Simulation summary

MoOCl4 adsorbed on Mo(110) precovered with 10.7 H per nm², 1.12 nm² cell by rev-vdW-DF2 (remark: an adsorbed state may be short-lived; it may split as it lands) → d_min(Mo_ads-Mo_surf) 2.54 Å, nearest surface Mo distance from adsorbate Cl 2.56 Å, nearest surface Mo distance from adsorbate O 2.07 Å, longest Mo-Cl bond length in the adsorbate 2.54 Å, Mo-O bond length of the adsorbed species 2.15 Å
Mo(NtBu)2(NMe2)2 adsorbed on bare β-Mo2N(001), non-dissociative adsorption, θ = 0.69 nm⁻² by r²SCAN+rVV10 (remark: the surface is metastable, as it has a lower form) → shortest bond from adsorbed Mo to substrate Mo 2.90 Å, minimum N-Mo distance between adsorbate N and surface Mo 2.02 Å, largest Δd(Mo-N) on adsorption 0.276 Å, largest Δd(C-N) on adsorption 0.038 Å, largest Δd(C-H) on adsorption 0.017 Å